Calculated properties

1. ordered TiTe₁.₅S₀.₅, two-dimensional (2D) nanosheet, strained +1.5% along both in-plane axes: PBE average DOS within approximately ±0.2 eV of the Fermi level 0.574 states/eV per atom